Simulation summary

reaction MoH(Cp)* → Mo(Cp)* + H* on Mo(110)
functional: rev-vdW-DF2
breaking Mo-H bond distance at the TS: 2.90 Å
abs(ν_imag) at the TS, rigid slab: 621 cm⁻¹
Bader charge on the adsorbate in the transition state (net): -1.52 e
ZPE correction to Ea,fwd: -0.04 eV